According to r2SCAN meta-GGA, a Zn atom (neighbours O at 1.97, 1.97 and 2.07 Å; nearest metal Ga at 2.79 Å; 1.37 Å from the defect) at an O vacancy (charge +1; the missing O was bonded to 1 Ga and 3 Zn; nearest metals Zn at 1.4 Å, Ga at 1.6 Å, Ga at 3.2 Å, Zn at 3.2 Å and Ga at 3.6 Å) in amorphous phase of In-Ga-Zn-O with 1:3:2 cation stoichiometry (remark: a learned potential made the glass; this form is never the stable one in HSE06) has a s-orbital spin population in the atom's PAW sphere of 0.075 electrons, a p contribution to the atom's net spin in its projector augmented-wave (PAW) sphere of 0.065 electrons and a d-projected spin population within the atomic PAW sphere of 0.005 electrons.
At the LAK on r²SCAN geometries level, an O atom (neighbours Ga at 1.84 Å (which has 3 O), Zn at 1.92 Å (4 O), In at 2.08 Å (5 O); 2.85 Å from the defect) at an O vacancy (charge +1; the missing O was bonded to 2 In and 1 Ga; nearest metals In at 1.8 Å, Ga at 2.0 Å, Zn at 3.0 Å, In at 3.1 Å and Ga at 3.4 Å) in InGaZnO₄ in a low-density amorphous state at 4.75 g/cm³ (remark: a learned potential made the glass; this form is never the stable one in HSE06) shows a s-orbital spin population in the atom's PAW sphere of 0.004 electrons and a p contribution to the atom's net spin in its projector augmented-wave (PAW) sphere of 0.064 electrons.
At the r2SCAN meta-GGA level, a Ga atom (neighbours O at 1.84, 1.88 and 1.88 Å; nearest metal Ga at 2.80 Å; 1.82 Å from the defect) with the most spin in its sphere at an O vacancy (charge +1; the missing O was bonded to 1 In and 2 Ga; nearest metals Ga at 1.8 Å, Ga at 2.0 Å, In at 2.1 Å, Ga at 3.6 Å and Ga at 3.6 Å) in amorphous In-Ga oxide (In:Ga = 1:5) (remark: a learned potential made the glass; this form is never the stable one in HSE06) shows a s-orbital spin population in the atom's PAW sphere of 0.096 electrons, a p contribution to the atom's net spin in its projector augmented-wave (PAW) sphere of 0.099 electrons and a d-projected spin population within the atomic PAW sphere of 0.006 electrons.
According to HSE06 on r²SCAN geometries, a Zn atom (neighbours O at 1.94, 1.95 and 2.06 Å; nearest metal Zn at 2.85 Å; 1.8 Å from the defect) at an O vacancy (charge +1; the missing O was bonded to 1 In, 1 Ga and 2 Zn; nearest metals Ga at 1.7 Å, Zn at 1.8 Å, Zn at 2.0 Å, In at 2.6 Å and Zn at 3.3 Å) in amorphous phase of In-Ga-Zn-O with 5:1:6 cation stoichiometry (remark: a learned potential made the glass; this form is never the stable one in HSE06) has a s-orbital spin population in the atom's PAW sphere of 0.027 electrons, a p contribution to the atom's net spin in its projector augmented-wave (PAW) sphere of 0.037 electrons and a d-projected spin population within the atomic PAW sphere of 0.009 electrons.